Calculated properties

| Crystal | Symmetry | System | Method | Remark | Surface formation energy [J/m²] |
|---|---|---|---|---|---|
| SrCrMn₂F₈ | #65 | (1 0 0) facet, slab thickness = 7.0 Å | r²SCAN+rVV10 | not the ground state | 0.50 |
| Pd2NiTe2 | Ibam | (010) surface, 11.3 Å film | r2SCAN | - | 0.18 |
| Mg₄Sn₃ | #71 | (1 0 0) facet, slab thickness = 8.1 Å | LDA | doubtful: it includes the strain energy of another functional's geometry | 0.73 |
| MnAl₂ | #70 | (0 1 0) facet, slab thickness = 7.9 Å | PBEsol | - | 2.26 |